First-principles data

TaMoP2Cl2 in P-6m2, at 2 GPa by LDA (VWN) -> density of states within about 0.2 eV of the Fermi level 0.640 states/eV per atom